Q: What does harmonic transition-state theory on rev-vdW-DF2 give for SiI3OH* → SiI2OH* + I* on the Si-terminated (10-11) surface of hexagonal MoSi2 (remark: this method missed its lab check on barriers)?
A: The log10 of the forward rate constant in s⁻¹ (200 °C) is 5.9, the log10 of the forward rate constant in s⁻¹ (300 °C) is 7.0, the log10 of the forward rate constant in s⁻¹ (400 °C) is 7.8 and the log10 of the reaction probability per collision from the gas (300 °C) is -4.4.

Q: What does harmonic transition-state theory on optB88-vdW//rev-vdW-DF2 give for the reaction BH2Br* → BH2* + Br* on Mo(321) (remark: the same calculation in rev-vdW-DF2 missed its lab check on barriers)?
A: The log10 of the forward rate constant in s⁻¹ (200 °C) is 12.8, the log10 of the forward rate constant in s⁻¹ (300 °C) is 12.8, the log10 of the forward rate constant in s⁻¹ (400 °C) is 12.7, the log10 of the backward rate constant in s⁻¹ (300 °C, per site at unit coverages) is -0.8 and the log10 of the reaction probability per collision from the gas (300 °C) is 0.0.

Task: estimate the harmonic transition-state theory on RPBE//rev-vdW-DF2 result for the surface reaction SiI3CH2CHCH2* → SiI2CH2CHCH2* + I* on the Si-terminated PtSi(011) surface (axes b < a < c) (remark: the barrier may be too low, as DFT didn't follow the whole path).
Answer: log10 of the forward rate constant in s⁻¹ (200 °C) 8.1, log10 of the forward rate constant in s⁻¹ (300 °C) 8.9, log10 of the forward rate constant in s⁻¹ (400 °C) 9.5, log10 of the backward rate constant in s⁻¹ (300 °C, per site at unit coverages) -2.0 and log10 of the reaction probability per collision from the gas (300 °C) -6.8

Q: What does harmonic transition-state theory on r2SCAN+rVV10//rev-vdW-DF2 give for Mo(NH3)F6* → MoF6* + NH3* on the Mo/N-terminated β-Mo2N(001) surface (remark: the same calculation in rev-vdW-DF2 missed its lab check on barriers; may include the slab's own magnetism)?
A: The log10 of the forward rate constant in s⁻¹ (200 °C) is 2.8, the log10 of the forward rate constant in s⁻¹ (300 °C) is 4.8 and the log10 of the forward rate constant in s⁻¹ (400 °C) is 6.3.